| crystal | case | theory | remark | result |
|---|---|---|---|---|
| interfacial fluorine interstitial in coincidence-matched RuAl(110)/Ti(0001) | one solute per 1.26 nm² of interface, lattice-matched at 10:18 surface cells with a 5.3° twist, mismatch strain of -2.2% and -4.2% taken up by Ti | DFT-PBEsol | not checked against measurements; an idealized interface, with no sites tried inside the Ti; a lower, rearranged form isn't counted; it has slipped into the other material's first layer | interstitial segregation energy from bulk RuAl at the lowest-energy segregation site (negative if exothermic) -4.19 eV |
| S in the asymmetric 52.2° Σ75 GB with boundary planes (3 -4 0) and (2 -11 10) in CsCl-structure RuAl | energetically lowest configuration sampled, 3.0 solute atoms per square nanometre | RPBE | not checked against measurements; the solute changed the boundary's structure; counted from an added atom in the bulk, though it's lower there on a host's site | segregation energy from an interstitial site in bulk RuAl (negative if bound) (mean per solute atom) -3.57 eV |